Simulation summary

Calculations on one impact of a neutral 50 eV Ar atom on initially bare Cu(111), after adding 9.1 Cl per nm² (incident along the normal, aimed at a point 0.1 Å from the highest atom, which is Cl, on a line that passes 0.11 Å from Cl 1.6 Å above the top and 1.10 Å from Cu 0.4 Å below the top, slab at 0 K, at the moment of the greatest force on the projectile) with PBEsol on r²SCAN geometries (remark: not checked against measurements; one trajectory, not a mean) yield an E_pot relative to the resting slab plus the isolated projectile of 24.03 eV. With r²SCAN+rVV10 on r²SCAN geometries, we obtain for one impact of a neutral 50 eV Kr atom on bare Si(100)-p(2×2) surface with asymmetric dimers (normal incidence, impact line 1.79 Å from a top Si atom and 0.84 Å from another Si atom 1.4 Å below the top, slab at 0 K, at peak force on the projectile) (remark: not checked against measurements; one trajectory, not a mean) an E_pot relative to the resting slab plus the isolated projectile of 12.52 eV.